Calculated properties

| Formula | Symmetry | measured | Method | Remark | Result |
|---|---|---|---|---|---|
| Heusler Rh2MnSn | Fm-3m | saturation moment per atom 0.775 μB (L2_1) | r²SCAN | - | magnetisation 0.96 T; size of the spin polarisation at Fermi level 64 %; lead of parallel spins over the best other order 60 meV per magnetic atom |
| Gd2Cu(SO4)2(TeO3)2 | P-1 | - | r2SCAN+U | the magnetic order is undecided | magnetisation 0.61 T; lead of parallel spins over the best other order -1 meV per magnetic atom |
| double perovskite ReCoBa$_{2}$O$_{6}$ | - | - | r²SCAN | - | magnetisation 0.00 T |